Computed values

## GaMg (space group I4₁/a, no. 88)
r2SCAN meta-GGA results
remark: metallic, and in good metals electrons carry most of the heat
Wiedemann–Franz estimate of κ_e at T = 300 K: 31 W/(m·K)
Pugh's ductility index (B/G): 2.48
compressional wave velocity: 4.62 km s⁻¹
transverse speed of sound: 2.37 km s⁻¹
average sound speed v_avg: 2.65 km s⁻¹
Debye temperature (Θ_D): 296 K
minimal lattice thermal conductivity (k_min): 0.73 W/(m·K)